HSE06+SOC gives In0.8125Ga0.1875As/GaAs0.5625Sb0.4375 on InP(001) an electron barrier from the first layer into the second of 0.528 eV, a hole barrier from the first layer into the second of -0.259 eV, a calculated first layer's gap of 0.421 eV and a calculated second layer's gap of 0.690 eV.
HSE06+SOC predicts that In0.4375Ga0.5625As/In0.375Al0.625As0.625P0.375 on In0.5Al0.5As(001) has an electron barrier from the first layer into the second of 0.731 eV, a hole barrier from the first layer into the second of 0.387 eV, a calculated first layer's gap of 0.645 eV and a calculated second layer's gap of 1.76 eV.